Calculated properties

At the PBE+D3 level, SiF4 (space group I-43m) shows a solid's zero-point energy above the free molecule's of 1.9 kJ/mol and an entropy of sublimation at 150 K and 1 bar of 148 J/(K mol).